First-principles data

MgIn12Bi6 (R-3m) was studied in r²SCAN+rVV10, where its Fermi-level density of states g(E_F) in the presence of SOC equals 0.54 per eV per atom.

Ti2Sc4N3S3 (C2/c) was studied in r2SCAN meta-GGA, where its Drude plasma frequency equals 2.59 eV, its rms Fermi velocity ⟨v_F²⟩^(1/2) equals 3.54 ×10⁵ m/s, its product of resistivity and mean free path equals 26.7 ×10⁻¹⁶ Ω m², its smallest intraband plasma frequency equals 1.08 eV, its highest plasma frequency ω_p in any direction equals 3.14 eV and its electrical resistivity times electron mean free path (ρ·λ) for transport along the best axis equals 18.6 ×10⁻¹⁶ Ω m².

intermetallic Pd6Au5Al (Cmmm) was studied in r2SCAN meta-GGA, where its reflectance at a wavelength of 450 nm equals 54 %, its reflectance at a wavelength of 550 nm equals 59 %, its reflectance at a wavelength of 633 nm equals 62 % and its reflectance at a wavelength of 650 nm equals 63 %.

Within r2SCAN meta-GGA, BaMg2In3 (P63/mmc) is found to have a Drude plasma frequency of 4.42 eV, an rms Fermi velocity ⟨v_F²⟩^(1/2) of 6.43 ×10⁵ m/s, a product of resistivity and mean free path of 17.2 ×10⁻¹⁶ Ω m², a smallest intraband plasma frequency of 3.59 eV, a highest plasma frequency ω_p in any direction of 4.78 eV and an electrical resistivity times electron mean free path (ρ·λ) for transport along the best axis of 15.1 ×10⁻¹⁶ Ω m².

Within r²SCAN+rVV10, SrBaOSe (Pca21) is found to have a n(Ba 5p) per atom summed over filled states of 6.0, a mean energy of the filled barium 5p states measured from the valence band edge of -11.65 eV, a n(O 2p) per atom summed over filled states of 5.4, a mean energy of the filled oxygen 2p states measured from the valence band edge of -1.38 eV, a n(Se 4p) per atom summed over filled states of 5.4 and a mean energy of the filled selenium 4p states measured from the valence band edge of -0.72 eV.

intermetallic LaYAgSn (F-43m) was studied in r2SCAN meta-GGA, where its calculated SOC-corrected band gap equals 0.00 eV.

Rb6AgCl8 (rubidium silver chloride) (R-3) was studied in r²SCAN+rVV10, where its formation enthalpy equals -1.91 eV per atom.

intermetallic Co2Al3 (I4/mmm) was studied in r2SCAN meta-GGA, where its real part of the dielectric constant at a wavelength of 633 nm equals 9.9 and its imaginary part of the dielectric constant at a wavelength of 633 nm equals 16.